crystal & space group & theory & magnetic moment [μB per atom] \\
\hline
Ga2Te3 (digallium tritelluride) & Cc, #9 & r2SCAN+rVV10 & 0.00 \\
HgZnGeS4 & I-4, #82 & r2SCAN+rVV10 & 0.00 \\